rev-vdW-DF2 predicts that CH₃O adsorbed on the Ru(101̄1) surface has a d(O_ads–Ru_surf), shortest of 2.12 Å, an internal C-H bond length of the adsorbate of 1.10 Å and an internal C-O bond length of the adsorbate of 1.44 Å.